{"formula": "an O vacancy in amorphous Ga-Zn oxide (Ga:Zn = 1:2)", "case": "mean over 4 sites with 2 Ga + 2 Zn around the O site", "xc": "HSE06", "remark": "a learned potential made the glass; not checked against measurements", "lowest single-hop barrier (charge +2, the vacancy moves) [eV]": 0.77}
{"formula": "the reaction N2H4* → NH2NH* + H* on Mo(110) precovered with 1.8 CH2CHCHCH2 per nm²", "case": "1.12 nm² cell", "xc": "r2SCAN+rVV10//rev-vdW-DF2", "remark": "not checked against measurements; the layer has a lower arrangement that the search missed", "reaction energy (each species adsorbed separately) [eV]": -1.57}
{"formula": "gaseous ZrF4(PMe3)", "case": "name: tetrafluoro(trimethylphosphine)zirconium", "xc": "binary-encounter-Bethe (BEB) theory on G0W0 levels//ωB97X-D3(BJ)", "remark": "not checked against measurements", "peak total electron-impact ionization cross section [Å²]": 20.9, "electron energy at the peak of the ionization cross section [eV]": 88}
{"formula": "polar Pca2₁ phase of Hf0.5Zr0.5O2 with 12.5 cat.% La and 6.25 cat.% Mo", "case": "fully relaxed, single Hf13Zr13La4Mo2O64 SQS", "xc": "LDA", "mean static permittivity (at fixed strain)": 29.7, "static permittivity along the long axis a (at fixed strain)": 22.2, "static permittivity along b (at fixed strain)": 33.6, "static permittivity along the polar axis c (at fixed strain)": 33.3}